First-principles data

According to r2SCAN+rVV10, HfCp(NMe2)3 adsorbed on a free monolayer of h-BN (non-dissociative adsorption, θ = 0.74 nm⁻²) has a smallest interatomic distance between non-bonded adsorbate H and surface B atoms of 2.64 Å, a largest Δd(Hf-C) on adsorption of -0.054 Å, a largest Δd(Hf-N) on adsorption of 0.025 Å and a largest Δd(C-H) on adsorption of 0.015 Å.